Computed values

HSEsol gives SmBi2TiNbO9 (P21) (remark: 4f levels left out) a calculated least direct gap of 3.99 eV and a calculated band gap with spin-orbit coupling of 3.94 eV.